Computed values

| Crystal | Space group | System | Functional | Remark | Result |
|---|---|---|---|---|---|
| Si | - | N–vacancy complex (N<sub>Si</sub>–V<sub>Si</sub>), energetically preferred configuration in each charge state | hybrid DFT (HSE06) | the spin is unsure | transition level above the valence band top at a hydrostatic volume change of -1.5% (0/-1) 0.715 eV; transition level above the valence band top at a hydrostatic volume change of +1.5% (0/-1) 0.848 eV; transition level above the valence band top at +2% biaxial strain in the (001) plane in the most favourable orientation (0/-1) 0.653 eV; transition level above the valence band top at +1% strain under uniaxial stress along [110] in the most favourable orientation (0/-1) 0.765 eV |
| baddeleyite-type HfO<sub>2</sub> | - | vanadium incorporated on the Hf sublattice, energetically preferred configuration in each charge state | hybrid DFT (HSE06) | the supercell may bias an open shell's anisotropy; not checked against measurements | transition level above the valence band top at a hydrostatic volume change of -1.5% (0/-1) 2.515 eV; transition level above the valence band top at a hydrostatic volume change of +1.5% (0/-1) 2.416 eV; transition level above the valence band top at -2% biaxial strain in the (001) plane (0/-1) 2.712 eV; transition level above the valence band top at +2% biaxial strain in the (001) plane (0/-1) 2.280 eV; transition level above the valence band top at -1% strain under uniaxial stress along [100] (0/-1) 2.516 eV; transition level above the valence band top at +1% strain under uniaxial stress along [100] (0/-1) 2.383 eV |
| AlN | - | Li–O complex (Li<sub>Al</sub>–O<sub>N</sub>), energetically preferred configuration in each charge state | hybrid DFT (HSE06) | the spin is unsure; not checked against measurements | transition level above the valence band top at a hydrostatic volume change of -1.5% (+1/0) 0.519 eV; transition level above the valence band top at a hydrostatic volume change of +1.5% (+1/0) 0.559 eV; transition level above the valence band top at -2% biaxial strain in the (001) plane (+1/0) 0.742 eV; transition level above the valence band top at +2% biaxial strain in the (001) plane (+1/0) 0.363 eV; transition level above the valence band top at -1% strain under uniaxial stress along [100] in the most favourable orientation (+1/0) 0.602 eV; transition level above the valence band top at +1% strain under uniaxial stress along [100] in the most favourable orientation (+1/0) 0.515 eV |
| 4H-SiC | - | N–P complex (N<sub>C</sub>–P<sub>Si</sub>), energetically preferred configuration in each charge state | hybrid DFT (HSE06) | the pair may not be bound; not checked against measurements | transition level above the valence band top at a hydrostatic volume change of -1.5% (+2/0) 2.104 eV; transition level above the valence band top at a hydrostatic volume change of +1.5% (+2/0) 1.992 eV; transition level above the valence band top at -2% biaxial strain in the (001) plane (+2/0) 2.129 eV; transition level above the valence band top at +2% biaxial strain in the (001) plane (+2/0) 1.771 eV; transition level above the valence band top at -1% strain under uniaxial stress along [100] in the most favourable orientation (+2/0) 1.977 eV; transition level above the valence band top at +1% strain under uniaxial stress along [100] in the most favourable orientation (+2/0) 1.957 eV |
| MgO | - | Ag incorporated on the Mg sublattice, energetically preferred configuration in each charge state | hybrid DFT (HSE06) | the supercell may bias an open shell's anisotropy; not checked against measurements | transition level above the valence band top at a hydrostatic volume change of -1.5% (0/-1) 2.710 eV; transition level above the valence band top at a hydrostatic volume change of +1.5% (0/-1) 2.576 eV; transition level above the valence band top at -2% biaxial strain in the (001) plane in the most favourable orientation (0/-1) 2.867 eV; transition level above the valence band top at +2% biaxial strain in the (001) plane in the most favourable orientation (0/-1) 2.590 eV; transition level above the valence band top at -1% strain under uniaxial stress along [110] in the most favourable orientation (0/-1) 2.675 eV; transition level above the valence band top at +1% strain under uniaxial stress along [110] in the most favourable orientation (0/-1) 2.589 eV |
| low quartz (SiO<sub>2</sub>) | - | B–vacancy complex (B<sub>Si</sub>–V<sub>O</sub>), energetically preferred configuration in each charge state | hybrid DFT (HSE06) | the pair may not be bound; the supercell may bias an open shell's anisotropy; not checked against measurements | transition level above the valence band top at a hydrostatic volume change of -1.5% (0/-1) 5.290 eV; transition level above the valence band top at a hydrostatic volume change of +1.5% (0/-1) 5.384 eV; transition level above the valence band top at -2% biaxial strain in the (001) plane (0/-1) 5.273 eV; transition level above the valence band top at +2% biaxial strain in the (001) plane (0/-1) 5.430 eV; transition level above the valence band top at -1% strain under uniaxial stress along [100] in the most favourable orientation (0/-1) 5.301 eV; transition level above the valence band top at +1% strain under uniaxial stress along [100] in the most favourable orientation (0/-1) 5.337 eV |
| β-Si<sub>3</sub>N<sub>4</sub> | No. 176 | Re incorporated on the Si sublattice, energetically preferred configuration in each charge state | hybrid DFT (HSE06) | the supercell may bias an open shell's anisotropy; not checked against measurements | transition level above the valence band top at a hydrostatic volume change of -1.5% (0/-1) 3.489 eV; transition level above the valence band top at a hydrostatic volume change of +1.5% (0/-1) 3.456 eV; transition level above the valence band top at -2% biaxial strain in the (001) plane (0/-1) 3.522 eV; transition level above the valence band top at +2% biaxial strain in the (001) plane (0/-1) 3.415 eV; transition level above the valence band top at -1% strain under uniaxial stress along [100] in the most favourable orientation (0/-1) 3.498 eV; transition level above the valence band top at +1% strain under uniaxial stress along [100] in the most favourable orientation (0/-1) 3.446 eV |
| GaN | - | Si incorporated on the N sublattice, energetically preferred configuration in each charge state | hybrid DFT (HSE06) | not checked against measurements | transition level above the valence band top at a hydrostatic volume change of -1.5% (0/-1) 1.832 eV; transition level above the valence band top at a hydrostatic volume change of +1.5% (0/-1) 1.781 eV; transition level above the valence band top at -2% biaxial strain in the (001) plane (0/-1) 1.890 eV; transition level above the valence band top at +2% biaxial strain in the (001) plane (0/-1) 1.742 eV; transition level above the valence band top at -1% strain under uniaxial stress along [100] in the most favourable orientation (0/-1) 1.836 eV; transition level above the valence band top at +1% strain under uniaxial stress along [100] in the most favourable orientation (0/-1) 1.799 eV |